DFT results

* substrate-free HfO<sub>2</sub> film 5 cation layers thick, cut parallel to the (111) plane of the non-polar Pbcn crystal, indexed on a 4.9 × 5.7 × 5.2 Å cell, with 2 H2O taken up on each face per 48 Å² cell: r2SCAN+rVV10 (remark: not checked against measurements; it may have no barrier to the lower form; sensitive to the arrangement of H; only metastable) magnitude of the difference between its faces' vacuum levels 0.00 eV
* α-Al<sub>2</sub>O<sub>3</sub>, magnesium–zinc complex (Mg<sub>Al</sub>–Zn<sub>Al</sub>), charge 0, spin 1, about C1 symmetry, nucleus: O with 2 Al at 1.84 to 1.94 Å, 1 Zn at 1.93 Å and 1 Mg at 2.06 Å, 2.92 Å from the atom with the most spin: HSE06 net p spin on the atom (in its PAW sphere) 0.301 electrons
* bulk FeCl2 (C2/m), etch reaction FeCl2(s) + CH3CN(g) → FeCl2(CH3CN)(g): HSE06-D3(BJ)//r2SCAN+rVV10 (remark: only r2SCAN+rVV10 has a lab check's verdict) overall reaction energy per atom removed 1.29 eV
* a-Ga<sub>2</sub>O<sub>3</sub>, Ga atom (bonded to 4 O; 4.00 Å from the defect) at an O vacancy (charge 0; the missing O was bonded to 3 Ga; nearest metals Ga at 1.5 Å, Ga at 1.6 Å, Ga at 2.1 Å, Ga at 3.2 Å and Ga at 3.4 Å): HSE06 on r2SCAN geometries (remark: such values missed their lab check; a learned potential made the glass) quadrupole coupling C_Q of ⁷¹Ga -19.4 MHz
* polar orthorhombic (Pca21) ZrO2 with Eu on 6.25% of the cation sites and compensating vacancies on 1.56% of the O sites, stress-free, one quasi-random Zr30Eu2O63 cell, uniform polarization reversal with oxygen crossing the cation planes, through Pbcm: r2SCAN+rVV10 mean travel of the anions relative to the cations 0.739 Å, effective charge of an anion over its travel -2.00 e
* aluminum arsenide (AlAs), aluminum-on-arsenic antisite (Al<sub>As</sub>), net spin 0 μB at charge +4 and 1 μB at charge +3: HSE06 (remark: one charge is never the lowest (negative U); such barriers missed their lab check, and real ones can be far lower) Marcus capture barrier (electron capture at charge +4) 0.99 eV, classical capture barrier from the configuration-coordinate curves (hole capture at charge +3) 0.05 eV, Marcus capture barrier (hole capture at charge +3) 0.05 eV
* the reaction SiHCl3* → SiCl3* + H* on Si-terminated CoSi2(111) precovered with 1.8 PF3 per nm², 1.12 nm² cell: r2SCAN+rVV10//rev-vdW-DF2 (remark: the same calculation in rev-vdW-DF2 missed its lab check on clean surfaces' barriers; DFT didn't follow the whole path) activation barrier from the adsorbed reactant 0.49 eV, energy of the transition state relative to the gas-phase reactant 0.00 eV, energy of the transition state less that on the clean surface, both relative to the gas -0.14 eV
* Pd substituting for Cu at the (211) twin boundary in θ-CuAl2, substituting on the most open Cu site, one solute atom per 0.74 nm²: r2SCAN (remark: not checked against measurements) segregation energy from a substitutional site in bulk CuAl2 (negative if bound) -0.12 eV
* ordered Hf<sub>0.5</sub>Zr<sub>0.5</sub>O<sub>2</sub> (Pc, no. 7), lanthanum–magnesium complex (La<sub>Hf</sub>–Mg<sub>Hf</sub>), polar orthorhombic phase, Hf and Zr in alternate (001) planes, charge 0, spin 1/2, about C1 symmetry, nucleus: Zr with 7 O at 2.05 to 2.27 Å, 2.09 Å from the atom with the most spin: r2SCAN on HSE06 geometries (remark: a lower, rearranged state exists; the isotropic part is numerically unsure by about 3 MHz; the isotropic part lacks core polarization; in a test radical the isotropic part was over 25% off the all-electron value) isotropic ⁹¹Zr hyperfine coupling a 12.8 MHz
* α-cristobalite SiO<sub>2</sub>(101) slab bearing 4.9 single silanols (≡Si-OH) per square nanometer of surface, gain peak (mostly the rock of CH3 bonded to N; the lower in wavenumber of 2 such) in the infrared difference spectrum (after less before, reacting groups only, field normal to the surface, 20 cm-1 line width) of the step O-SiMe3* + Sn(NMe2)4 → O-Sn(NMe2)3* + SiMe3(NMe2) (earlier: SiMe3(NMe2) binds at O-H and loses NMe2 as HNMe2), 1.6 nm² cell: r2SCAN+rVV10 (remark: such values missed their lab check in r2SCAN+rVV10; the product may have lower forms) harmonic wavenumber 1110 cm-1
* zinc-blende GaAs (F-43m), Ga on As's site next to N on As's site, charge -1, spin 1/2, about C1 symmetry, nucleus: As with 4 Ga at 2.44 to 2.59 Å, 3.81 Å from the atom with the most spin: HSE06 quadrupole coupling eQVzz/h of ⁷⁵As -13.2 MHz, field-gradient asymmetry η 0.81, net spin on the atom (in its Voronoi cell) 0.042 electrons, net s spin on the atom (in its PAW sphere) 0.003 electrons, net p spin on the atom (in its PAW sphere) 0.022 electrons, net d spin on the atom (in its PAW sphere) 0.001 electrons
* Ru (P63/mmc), C-F pair (interstitial C and F off-centre on a vacant Ru site), 96-site supercell, 3.54 Å apart, sharing no host neighbours, C beside 6 Ru, F beside 3 Ru: r2SCAN (remark: not checked against measurements; may include binding to the vacancy beside F; the interaction reaches far, so further shells and periodic images may matter) binding energy (positive if they attract) 0.313 eV
* amorphous Al2O3 on amorphous InGaZnO4, O atom (bonded to 1 H at 0.96 Å, 1 Zn at 1.96 Å and 2 In at 2.20 to 2.36 Å; bonded to the added H; 3.1 Å into the amorphous InGaZnO4 from the interface) at an O vacancy with added H (charge +3; 2.1 Å into the amorphous InGaZnO4 from the interface) in a stack: HSE06 (remark: one small model of the interface; includes a wider rearrangement of the stack; an unsure alignment; atoms move off their sites; the passivant doesn't stay bonded at the defect) intrinsic-atomic-orbital (IAO) charge of O (ground state) -0.85 e
* bare Mo(110), band of the bend of SiH bonded to four Mo (the higher in wavenumber of 2 such; one mode per cell) at the reacting site after the step SiH3* → SiH2* + H* (earlier: SiH4 dissociates at its bond to H), 1.1 nm² cell: rev-vdW-DF2 (remark: not checked against measurements; the product may have lower forms) infrared intensity (per cell, field normal to the surface) 2.4 km/mol
* amorphous In-Ga-Zn oxide (In:Ga:Zn = 4:2:3), O atom (of those within 4 Å) whose 1s level changes most at interstitial H (charge -1): r2SCAN ΔSCF (remark: not checked against measurements; a learned potential made the glass; without the cell's charged background, about 0.2 eV higher per unit of positive charge; some sites include a lasting rearrangement of the glass; most sites probably have a lower form) core-level O 1s binding-energy shift (relative to its element's mean in the defect-free film, mean over 24 sites) -0.34 eV, core-level O 1s binding-energy shift (relative to its element's mean in the defect-free film, lowest of 24 sites) -1.13 eV, core-level O 1s binding-energy shift (relative to its element's mean in the defect-free film, highest of 24 sites) 0.58 eV
* SiH<sub>3</sub>Cl* → SiH<sub>2</sub>Cl* + H* on Si-terminated IrSi(011) (b < a < c) with 19.1 Ir nm⁻² preadsorbed, 1.57 nm² cell: optB88-vdW//rev-vdW-DF2 (remark: the same calculation in rev-vdW-DF2 missed its lab check on clean surfaces' barriers; the saddle is mainly another motion than the bond's breaking; the clean surface's value is doubtful) energy of the transition state less that on the clean surface, both relative to the gas -0.14 eV
* orthorhombic antipolar HfO<sub>2</sub> (space group No. 61, Pbca) containing gadolinium on 6.25% of its cation sites and charge-balancing oxygen vacancies on 1.56% of its O sites, clamped to the polar phase's (001) plane at -2% biaxial strain, in its own lowest orientation, one quasi-random Hf30Gd2O63 cell: r2SCAN+rVV10 effective coordination number of Gd 6.9, mean bond length of Gd 2.315 Å, effective coordination number of Hf 6.6, mean bond length of Hf 2.127 Å, effective coordination number of O 3.4, mean bond length of O 2.131 Å
* the aqueous cleavage of the Ge-O bond of Ge(OH)3-OSiH3 (a cluster model of SiGe's oxide) by HF2⁻, 1 further explicit water, etchant at 1 mol/L, associative path: B3LYP-D4/C-PCM (remark: this method missed its lab check; with so few waters the barrier may be far off) Gibbs energy rise at 25 °C (between the two points that set ωB97M-V's barrier) 33.0 kJ/mol
* excess fluorine atom in a-Al<sub>60</sub>Ti<sub>40</sub>, mean over cells, at the most stable site: r2SCAN (remark: a learned potential made the glass) distance from F to the nearest host atom 2.03 Å, coordination number of F 4
* RhCl adsorbate on RhSi(011) in the MnP structure type (axis setting b < a < c), Si-terminated and precovered with 3.8 Cl atoms per nm², 1.58 nm² cell: RPBE//rev-vdW-DF2 (remark: the same calculation in rev-vdW-DF2 missed its lab check on clean surfaces) formation energy (against Rh(s), HCl(g) and H2(g)) -0.34 eV
* an O vacancy with added N near the interface of amorphous La2O3 on amorphous HfO2, 0.5 Å into the amorphous HfO2 from interface 1: HISS (remark: one site in one model; shallow levels aren't counted; includes a wider rearrangement of the stack; a more oxidized form may be more stable) stable charge with the Fermi level at the VBM of amorphous La2O3 5 e, stable charge with the Fermi level at the CBM of amorphous La2O3 -1 e
* amorphous 1:4:1 indium-gallium-zinc oxide, Ga atom (bonded to 4 O; 3.17 Å from the defect) at an O vacancy (charge 0; the missing O was bonded to 1 Ga and 2 Zn; nearest metals Zn at 1.5 Å, Ga at 1.7 Å, Zn at 1.9 Å, Ga at 3.2 Å and In at 3.6 Å): HSE06 on r2SCAN geometries (remark: such values missed their lab check; a learned potential made the glass; includes a lasting rearrangement of the glass) quadrupole coupling C_Q of ⁷¹Ga 14.7 MHz
* 2H-MoTe<sub>2</sub> (P63/mmc) containing 1.6×10²¹ cm⁻³ substitutional F_Te defects (6.25% of Te sites), bulk layered crystal, periodic array of neutral dopants, at the undoped r2SCAN+rVV10 lattice, site symmetry 3m, no spin-orbit coupling: TASK on r2SCAN+rVV10 geometries (remark: not checked against measurements; another form is close in energy, and other methods may prefer it) computed mean energy of the majority-spin impurity band in the gap (above the valence band edge) 0.51 eV, computed bottom of the majority-spin impurity band in the gap (above the valence band edge) 0.05 eV, computed top of the majority-spin impurity band in the gap (above the valence band edge) 0.96 eV, filling of the majority-spin impurity band in the gap 49 %, share on F of the majority-spin impurity band in the gap 0.0 %, share on F's neighbors of the majority-spin impurity band in the gap 71 %
* cyclo[CCH<sub>2</sub>CHCHCCH<sub>2</sub>CHCH]* + * → cyclo[CCH<sub>2</sub>CHCHCCHCHCH]* + H* over Rh(100): rev-vdW-DF2 (remark: not checked against measurements) reaction energy (each species adsorbed separately) -0.11 eV
* aluminum nitride (AlN), germanium–silicon complex (Ge<sub>Al</sub>–Si<sub>Al</sub>), charge 0, atom: N with 3 Al at 1.87 to 1.88 Å and 1 Ge at 2.02 Å, 2.0 Å from the defect: r2SCAN Bader charge of N (ground state) -2.20 e, change in the Bader charge of N (from the perfect crystal) 0.21 e
* Si vacancy near the interface of a HfO<sub>2</sub>/SiO<sub>2</sub> stack on Si(110), 2.7 Å into the Si from interface 4, the lower (110) face of Si against SiO2, at a site bonded to 4 Si: HSE06 (remark: one site in one model) net spin moment (charge state -2) 0.00 μB, shortest distance across the vacancy, Si-Si (charge state -2) 2.51 Å
* bare Ta(110) surface, surface Ta atom (bonded to 10 Ta, and to F of the adsorbate; level with the adsorbate-free surface's top heavy atom; one of 5 alike) beside reacted ClF3 (split into Cl (on Ta) and 3 × F (on Ta)), coverage 0.81 per nm²: RPBE ΔSCF on r2SCAN+rVV10 geometries (remark: its lab check passed, but had no case like this; other products may be lower) core-level Ta 4f7/2 binding energy (from the Fermi level, calibrated to one measured line) 22.11 eV, core-level Ta 4f7/2 binding-energy shift (relative to the substrate's own line) 0.55 eV
* magnesium oxide (MgO), carbon incorporated on the oxygen sublattice (C<sub>O</sub>), net spin 1 μB at charge +3 and 2 μB at charge +2, in a metastable form at charge +2: HSE06 (remark: it has rearranged away from the named sites; one charge is never the lowest (negative U); a lower electronic state was found; such energies were too low in their lab check) vertical emission energy if radiative (electron capture at charge +3) 0.97 eV, vertical photoionization energy (electron release from charge +2) 4.06 eV, vertical emission energy if radiative (hole capture at charge +2) 2.48 eV, vertical photoionization energy (hole release from charge +3) 5.57 eV
* amorphous In-Ga-Zn oxide (In:Ga:Zn = 1:3:6), Ga atom (bonded to 4 O; 3.75 Å from the defect) at an O vacancy (charge 0; the missing O was bonded to 1 Ga and 3 Zn; nearest metals Ga at 1.4 Å, Zn at 1.7 Å, Zn at 1.8 Å, Zn at 2.5 Å and Zn at 3.5 Å): HSE06 on r2SCAN geometries (remark: such values missed their lab check; a learned potential made the glass; the sign means little, as η is near 1) quadrupole coupling C_Q of ⁷¹Ga 16.2 MHz
* interstitial O near the interface of Al2O3 on As-terminated In0.5Ga0.5As(001), 5.2 Å into the amorphous Al2O3 from interface 2, the lower As-terminated (001) face of In0.5Ga0.5As against Al2O3, bonded to 3 Al at charge -2: HSE06 (remark: one site in one model) net spin moment (charge state -2) 0.00 μB, length of the O atom's shortest bond, to Al (charge state -2) 1.737 Å, intrinsic atomic orbital (IAO) charge of the O atom (charge state -2) -0.92 e
* N vacancy near the interface of SiO<sub>2</sub> deposited on the polar faces of Al<sub>0.25</sub>Ga<sub>0.75</sub>N, 3.9 Å into the Al0.25Ga0.75N from interface 1, the metal face, (0001), of Al0.25Ga0.75N against SiO2, at a site bonded to 2 Al + 2 Ga: HISS (remark: one site in one model; includes a wider rearrangement of the stack; the same calculation in HSE06 missed its lab check) transition level above valence band of Al0.25Ga0.75N (+1/0) 3.78 eV, transition level above valence band of Al0.25Ga0.75N (0/-1) 3.83 eV
* the aqueous cleavage of the Al-N bond of AlF2(H2O)-NHAl(OH)2(H2O) (a cluster model of AlN) by H2O2 (keeping its O-O bond), 3 further explicit waters, etchant at 1 mol/L, an alternative to the lowest path found, a path on which the metal first binds the new group: PBE0-D3(BJ)/SMD//B3LYP-D4 (remark: this method missed its lab check; rough, as a constrained structure stands in for a saddle; the metal has fewer neighbors than in many solids, so may react far more easily than its film; the metal may hold too few waters; ωB97M-V's barriers on metals are below measured ones; forms with a further bridge, which can be much lower, were left out) Gibbs energy barrier at 25 °C (largest rise from the reactants or any minimum reached first) 62.4 kJ/mol